We ran r2SCAN on Zr3TaAl2C2 in Cm, monoclinic and found that its ΔHf is -0.75 eV per atom.
When ordered TlBr0.8I0.2 (110) in C2/m, monoclinic (t_film = 8.9 Å) is calculated with HSE06, the CBM depth below vacuum is 2.44 eV.